hafnium zirconate (P-4m2) (-1.6% biaxial strain in the (001) plane) was studied in DFT (PBE), where its electron effective mass equals 0.92 m_e.

Within revPBE, TaMoSe$_{4}$ (P-6m2) (+3% biaxial strain in the (0001) plane) is found to have a density of electronic states g(E) within roughly 0.2 eV on either side of the Fermi level of 0.429 states/eV per atom.

Within PET-OMat-S (machine-learned potential), FePd3Cu3Al (P-4m2) is found to have a formation enthalpy of -0.25 eV atom⁻¹.

Al3GaP2As2 (Fmm2) was studied in HSE06@PBE, where its calculated direct gap E$_{g}$,dir equals 2.155 eV.

Within DFT (PBEsol), pyrochlore cadmium pyroantimonate is found to have an a of 10.33 angstrom, a mass density of 7.001 g/cm³, a mean nearest-neighbor separation of 2.051 angstrom, a distance from cadmium to the closest atom in its first coordination shell of 2.236 angstrom and a longest center-to-vertex distance in the Cd coordination polyhedron of 2.236 angstrom. In the lab, it shows a = 10.18 Å (cubic, romeite type).

Within DFT (PBE), K$_{2}$NaWF$_{6}$ (Fm-3m) is found to have a density of electronic states g(E) within roughly 0.2 eV on either side of the Fermi level of 1.641 states/eV per atom.

Within SevenNet-l3i5 (machine-learned potential), RuNi (P4/mmm) is found to have a V/N of 12.3 Å^3/atom.

Within DFT (PBE), Ti$_{3}$Hf$_{2}$C$_{2}$N$_{3}$ (I4/mmm) (+0.8% biaxial strain in the (001) plane) is found to have an a of 3.180 angstrom, a cell length c of 21.82 angstrom, a mass density of 8.528 g/cm³, a mean nearest-neighbor separation of 2.123 angstrom, a distance from carbon to the closest atom in its first coordination shell of 2.153 angstrom and a longest center-to-vertex distance in the C coordination polyhedron of 2.377 angstrom.

Within DFT (PBEsol), FePt$_{3}$ (P4/mmm) (+1.6% uniaxial strain along [001]) is found to have an a of 3.844 angstrom, a cell length c of 3.886 angstrom, a mass density of 18.54 g/cm³, a mean nearest-neighbor separation of 2.718 angstrom, a distance from platinum to the closest atom in its first coordination shell of 2.718 angstrom and a longest center-to-vertex distance in the Pt coordination polyhedron of 2.733 angstrom. In experiments on unstrained FePt3 (isoferroplatinum, Pm-3m), the density is 18.41 g/cm³ (calculated from X-ray cell).

In2GaAl2Sb5 (Cm) (-4.5% biaxial strain in the (001) plane, other dimensions held) was studied in DFT (r2SCAN), where its electron effective mass equals 0.16 m_e.

Within DFT (PBEsol), YLu$_{2}$ScO$_{6}$ (R3) (-0.5% biaxial strain in the (11-20) plane) (remark: doubtful) is found to have a hole conductivity effective mass (directional harmonic mean) of 1.206 m_e.

Within DFT (r2SCAN), a two-dimensional structure of VNi$_{3}$Te$_{8}$ (+0.75% biaxial strain in its plane) is found to have a density of electronic states g(E) within roughly 0.2 eV on either side of the Fermi level of 0.509 states/eV per atom, a spin polarization ratio near the Fermi energy of 27.58 % and a largest local spin magnetic moment μ$_{spin}$ of 1.650 μB.